Computed values

Q: What does the free ion's multiplets give for PrOs$_{2}$ (Fd$\bar{3}$m)?
A: The free-ion μ$_{eff}$ of the f ion at 300 K is 3.6 μB.